DFT (PBEsol) gives the (10-12) surface of Zr2Co3Ga (P63/mmc) (no spin) a work function of 3.62 eV.

r2SCAN meta-GGA gives monoclinic Ru2SrO4(001) (P2_1/m, no. 11) a work function of 4.73 eV.

r2SCAN meta-GGA predicts that orthorhombic BeW4B4(111) (Cmcm, no. 63) has a work function of 4.74 eV.

r2SCAN meta-GGA gives orthorhombic In2AuPdRh(511) (Cmmm, no. 65) a work function of 4.68 eV.

Measurements on LaNi5 (phase not stated) find a work function of 3.47 eV (1200 to 1450 K, thermionic, at maximum emission current, thermionic emission). DFT-LDA predicts that hexagonal lanthanum pentanickel(11-21) (P6/mmm, no. 191) has a work function of 4.18 eV.

r2SCAN meta-GGA predicts that the (21-30) surface of WReBe3Si (P63mc) has a work function of 4.90 eV.

r2SCAN meta-GGA predicts that tetragonal Au7Hf2Y(110) (P4/mmm, no. 123) has a work function of 4.22 eV.

r2SCAN meta-GGA predicts that orthorhombic PdY(111) (Cmcm, no. 63) has a work function of 3.35 eV.

r2SCAN meta-GGA predicts that orthorhombic Sn8IrRu(010) (C222, no. 21) has a work function of 4.46 eV.

r2SCAN meta-GGA predicts that the (11-20) surface of La3CSb (P63/mmc) has a work function of 2.81 eV.

r2SCAN meta-GGA predicts that orthorhombic Sn2RhMg(170) (Cmcm, no. 63) has a work function of 4.01 eV.

r2SCAN+rVV10 gives tetragonal Ga6PdBa(102) (P4/mmm, no. 123) a work function of 4.01 eV.

r2SCAN meta-GGA gives monoclinic Cu2AgO4(100) (C2/m, no. 12) a work function of 6.07 eV.

r2SCAN meta-GGA gives orthorhombic Cu2Ti2GeSi(120) (Pmn2_1, no. 31) a work function of 4.57 eV.

r2SCAN meta-GGA gives the (001) surface of V3AuC2 (P2/m) a work function of 4.53 eV.

r2SCAN+rVV10 gives tetragonal copper disulphide(001) (P-42_1m, no. 113) a work function of 5.14 eV.